SrZn2GaSi in I4mm, No. 107, ε_[100] = +2.4%, uniaxial; DFT (r2SCAN); unit-cell edge length c: 10.62 Å; calculated density: 5.324 g/cm^3; nearest-neighbor distance averaged over all atoms: 2.673 Å; minimum distance from Ga to its nearest neighbors: 2.480 Å; longest Ga bond length in the first coordination shell: 2.610 Å; average strain perpendicular to the loading direction: -0.465 %
In3AlAs4 in P3m1, +1.5% biaxial strain in the (0001) plane; DFT (PBEsol); volume: 27 Å^3/atom
Y2RuNi3 in R-3m, No. 166; revTPSS; DOS near E_F (about ±0.2 eV): 0.863 states/eV per atom
TaMoSiC3 in P3m1, No. 156; DFT (r2SCAN); lattice parameter a: 3.187 Å; unit-cell edge length c: 8.453 Å; calculated density: 7.618 g/cm^3; nearest-neighbor distance averaged over all atoms: 1.982 Å